First-principles data

the aqueous cleavage of the Si-O bond of Si(OH)2F-OH by H3PO4, 3 further explicit waters, etchant at 1 mol/L, associative path
functional: LC-ωPBE-D3(BJ)/SMD//B3LYP-D4
remark: this method missed its lab check
ΔG(INT1, adduct) at 25 °C relative to separated reactants: 21.0 kJ mol⁻¹